Computed values

CuFeOTe (P3m1, no. 156) by revPBE (remark: not the ground state) => net magnetic moment 1.0 μB/atom
chromium manganese oxide (CrMn₃O₈) (C2/m, no. 12), +1.6% uniaxial strain along [001], other dimensions held by PBE => net magnetic moment 0.1 μB/atom
copper manganese antimonide (CuMnSb) (I4̄m2, no. 119), +2% uniaxial strain along [110] by PBE => net magnetic moment 0.0 μB/atom
yttrium manganese thallium oxide (YMnTlO₄) (P4/nmm, no. 129) by r2SCAN => net magnetic moment 0.4 μB/atom
strontium iron zirconium oxide (SrFe₂ZrO₆) (P4/mmm, no. 123), at 3 GPa by r2SCAN => net magnetic moment 0.5 μB/atom
copper cobalt oxide (Cu₃Co₃O₈) (R3̄m, no. 166) by PBE => net magnetic moment 0.3 μB/atom
CeB6 (Pm-3m) by revPBE+U => net magnetic moment 0.1 μB/atom
gadolinium lanthanum ruthenium silicide (GdLaRu₄Si₄) (Cmmm, no. 65), +1% biaxial strain in the (010) plane, other dimensions held by PBEsol => net magnetic moment 0.7 μB/atom